Crystal & Space group & System & Functional & Remark & Result \\
\hline
titanium silicide TiSi & Cmmm, No. 65 & (0 1 0)-oriented surface, t$_{film}$ = 4.1 Å & PBEsol & - & average DOS within approximately ±0.2 eV of the Fermi level 0.531 states/eV per atom \\
cadmium oxide CdO & F$\bar{4}$3m, No. 216 & (1 1 0)-oriented surface, t$_{film}$ = 14.6 Å & PBE & - & electron affinity (EA) 5.31 eV \\
Ni$_2$AuSn intermetallic & Fm$\bar{3}$m, No. 225 & (1 1 0)-oriented surface, t$_{film}$ = 6.5 Å & PBEsol & - & nearest-neighbor distance averaged over all atoms 2.594 Å; film thickness t from the outermost nuclear positions 4.555 Å; min. internuclear distance 2.550 Å \\
BiSbSe$_3$ & Pnma, No. 62 & - & PBEsol & - & ΔE$_f$ -0.31 eV/atom \\
alpha-Ge & - & neutral lattice vacancy (V$_\text{Ge}$), 32-atom simulation cell & SCAN & - & theoretical highest occupied to lowest unoccupied eigenvalue gap 0.000 eV \\
HfZrS$_2$Se$_2$ & Cm, No. 8 & free-standing 2D crystal, thickness of 2 layers & LDA & - & theoretical band gap 0.44 eV \\
magnesium zinc selenide Mg$_3$ZnSe$_4$ & R$\bar{3}$m, No. 166 & (11$\bar{2}$0)-oriented surface, t$_{film}$ = 3.8 Å & PBE+D3(BJ) & - & E$_{vac}$ − E$_{VBM}$ 6.23 eV \\
KYS2 & R-3m & - & HSE06@PBE & - & theoretical lowest direct bandgap 4.200 eV \\
(0 1 0) TaNb$_2$CN$_2$ surface & Imm2, No. 44 & t$_{film}$ = 6.6 Å & r2SCAN & - & average DOS within approximately ±0.2 eV of the Fermi level 0.538 states/eV per atom \\
(11$\bar{2}$0) SnGeSTe surface & R3m, No. 160 & t$_{film}$ = 6.2 Å & PBE & doubtful: it includes the strain energy of another functional's geometry & E$_{surf}$ 0.29 J/m² \\
Eu$_3$LuHg$_2$Cd$_2$ intermetallic & P$\bar{4}$m2, No. 115 & - & PBE & - & ΔE$_f$ -0.43 eV/atom \\
scandium aluminum oxide ScAlO$_3$ & R3c, No. 161 & zirconium dopant on an aluminum site (Zr$_\text{Al}$), dopant: Zr, 12.5% & PBEsol & - & theoretical largest gap near E$_F$ 4.114 eV; theoretical highest occupied to lowest unoccupied eigenvalue gap 0.092 eV \\